{"formula": "Zr6Ru5Pd", "sg": "Immm", "xc": "PET-MAD-S 1.6 (machine-learned potential)", "average volume per atom [Å³/atom]": 17.8}
{"formula": "Ti2MnRh2AuAlGa", "sg": "I2_12_12_1", "xc": "AM05", "calculated band gap Eg [eV]": 0.00}
{"formula": "Mg3Ga2SnO8", "sg": "Cm", "case": "neutral vacancy on the O sublattice (site 2 of 8), 28-atom supercell, referenced to the pure elements", "xc": "LDA", "remark": "doubtful: it includes the strain energy of another functional's geometry", "formation energy E_f [eV]": 4.95}
{"formula": "Sc5PtAu4", "sg": "P4/mmm", "case": "(110) surface, 7.1 Å film", "xc": "HSE06", "remark": "doubtful: it includes the strain energy of another functional's geometry", "γ_surf [J m-2]": 1.25}
{"formula": "RhAg7", "sg": "Fm-3m", "case": "Zn substituting for Ag (next to 12 Ag), 3.57% Zn doping", "xc": "r2SCAN", "DOS within ~0.4 eV of EF [states/eV per atom]": 0.384}
{"formula": "Ge3P4", "sg": "P-43m", "xc": "HSE06", "calculated maximum bandgap in the neighbourhood of the Fermi energy [eV]": 0.809, "calculated HOMO-LUMO gap [eV]": 0.809}
{"formula": "1T-NbS2", "case": "C substituting for S, 5.56% C doping", "xc": "optB88-vdW", "DOS within ~0.4 eV of EF [states/eV per atom]": 0.501}
{"formula": "PtTa2Se6", "sg": "C2/m", "xc": "HSE06", "DOS within ~0.4 eV of EF [states/eV per atom]": 0.120}
{"formula": "ScBiS2", "sg": "C2/c", "case": "(010) facet, film 5.5 angstroms in thickness", "xc": "r2SCAN", "conduction band minimum below the vacuum level [eV]": 4.34}
{"formula": "TiCr2", "sg": "Fd-3m", "case": "Sc substituting for Ti, on 1 of 8 sublattice sites", "xc": "PBEsol+SOC", "DOS within ~0.4 eV of EF [states/eV per atom]": 0.731}
{"formula": "SiSe", "sg": "C2/m", "xc": "rVV10", "average volume per atom [Å³/atom]": 26.4}
{"formula": "Ta2NbW3", "sg": "C2/m", "xc": "LDA", "DOS within ~0.4 eV of EF [states/eV per atom]": 0.711}
{"formula": "AgAlSe2", "sg": "P4_2/m", "case": "Si substituting for Al, on 1 of 8 sublattice sites", "xc": "PBEsol", "total spin moment ms of the cell [μB]": 1, "maximum local spin moment [μB]": 0.200}
{"formula": "WRh2", "sg": "I4_1/amd", "case": "(001) facet, film 5.7 angstroms in thickness", "xc": "r²SCAN+SOC", "DOS within ~0.2 eV of EF [states/eV per atom]": 1.024}
{"formula": "Mg3Nb6O11", "sg": "P-3m1", "case": "Er substituting for Mg (4-fold site), on 1 of 6 sublattice sites", "xc": "HSE06", "remark": "doubtful", "total spin moment ms of the cell [μB]": 2.5, "maximum local spin moment [μB]": 2.950}
{"formula": "Ti3Sn", "sg": "Pm-3m", "case": "K substituting for Ti, on 1 of 24 sublattice sites", "xc": "r²SCAN+SOC", "DOS within ~0.4 eV of EF [states/eV per atom]": 1.294}
{"formula": "ordered W0.5Mo0.5", "sg": "R3", "case": "neutral W-on-Mo antisite defect (14-fold site), supercell size: 32 atoms, chemical potential limit: Mo-rich", "xc": "PBEsol", "formation energy E_f [eV]": -0.17}
{"formula": "Sr2PdAg", "case": "(110)-cut slab, thickness of about 13 Å, with substitution of the outermost Ag by Cu", "xc": "GAM", "E_vac − EF [eV]": 2.52}
{"formula": "Ba2NiO4", "sg": "I4/mmm", "case": "(001) facet, film 6.4 angstroms in thickness", "xc": "r2SCAN", "calculated band gap Eg [eV]": 0.00}
{"formula": "Au4Cu5", "sg": "I4/mmm", "case": "Pt substituting for Cu (next to 6 Au and 6 Cu), on 1 of 15 sublattice sites", "xc": "r2SCAN", "DOS within ~0.4 eV of EF [states/eV per atom]": 0.271}
{"formula": "MnS6F2", "sg": "C2/m", "xc": "SOGGA", "remark": "not the ground state", "net magnetic moment μ [μ_B/atom]": 0.56}
{"formula": "AgZnIn", "sg": "P3m1", "xc": "HSE06", "DOS within ~0.4 eV of EF [states/eV per atom]": 0.276}
{"formula": "ordered In0.5Ga0.5Te0.25Se0.5S0.25", "sg": "Pm", "xc": "LDA", "me* [mₑ]": 0.11}
{"formula": "SbAlTe3", "sg": "P2_1/m", "case": "(010) facet, film 6.1 angstroms in thickness", "xc": "HSE12s", "conduction band minimum below the vacuum level [eV]": 4.38}
{"formula": "Pd2Si", "sg": "P31m", "xc": "vdW-DF", "DOS within ~0.4 eV of EF [states/eV per atom]": 0.209}
{"formula": "InGa4PSb4", "sg": "R3m", "case": "neutral Ga interstitial, 30-atom cell", "xc": "LDA", "DOS within ~0.4 eV of EF [states/eV per atom]": 0.162}
{"formula": "NaGa5S9", "sg": "P1", "case": "middle impurity pair", "xc": "LDA", "remark": "doubtful: it includes the strain energy of another functional's geometry", "pair interaction energy E_int (negative values indicate attraction) [eV]": 0.316}
{"formula": "Ag2Zn3Ga2", "sg": "C2/m", "case": "(001) facet, film 6.5 angstroms in thickness", "xc": "r²SCAN+SOC", "E_vac − EF [eV]": 4.65}
{"formula": "ordered Ta8CuAuAl0.5Ga1.5", "sg": "I422", "xc": "PET-MAD-S 1.6 (machine-learned potential)", "vt (polycrystal) [km/s]": 2.606, "θD^el [K]": 336.7}
{"formula": "Ga7BIn4P8As4", "sg": "Fmm2", "xc": "r2SCAN", "formation energy from the elements [eV per atom]": -0.36}
{"formula": "MnFeAl12", "sg": "Amm2", "case": "neutral Al vacancy (next to 9 Al and 2 Mn), 28-atom cell", "xc": "r2SCAN", "remark": "doubtful", "near-EF spin polarization [%]": -12.84, "total spin moment ms of the cell [μB]": 2, "maximum local spin moment [μB]": 2.138}
{"formula": "FeCo2", "sg": "P-3m1", "case": "Ru substituting for Fe, on 1 of 12 sublattice sites", "xc": "HSE06", "remark": "doubtful: the run may have ended in a false, metastable or unconverged electronic or spin state", "ΔE_sub [eV]": 0.17}